Simulation summary

When the NaBa2B17C(001) surface in Cm is calculated with r2SCAN meta-GGA (remark: may be polar), the surface energy is 1.77 J/m².

We ran r2SCAN meta-GGA on the alpha-ZnAl2S4(310) surface and found that its surface energy is 0.71 J/m².

When the YFe3Co2(10-10) surface in P6/mmm is calculated with r2SCAN meta-GGA, the surface energy is 1.94 J/m².

When the Sr4RuO6(10-11) surface in R-3c is calculated with r2SCAN meta-GGA, the surface energy is 1.14 J/m².

We ran DFT (PBEsol) on the (011) surface of MoMnC in P21/c and found that its surface energy is 2.95 J/m².

We ran r2SCAN meta-GGA on the SrCe2Se4(321) surface in I-42d and found that its surface energy is 0.62 J/m².

We ran r2SCAN meta-GGA on the Th14Hf7TiO44(1-10) surface in P1 and found that its surface energy is 1.46 J/m².

When the Mg7Ni2Mn7O16(001) surface in P-42m is calculated with r²SCAN+U, the surface energy is 0.90 J/m².

We ran r²SCAN+rVV10 on the InGaGe2Te(041) surface in C222_1 and found that its surface energy is 0.70 J/m².

We ran r²SCAN+U on the SrMn3O4(11-20) surface in P6_3mc and found that its surface energy is 0.78 J/m².

We ran r2SCAN meta-GGA on the La2MgGeO6(11-2) surface in P2_1/c and found that its surface energy is 1.27 J/m².

We ran r2SCAN meta-GGA on the NiAlBO4(011) surface in Pnma and found that its surface energy is 1.58 J/m².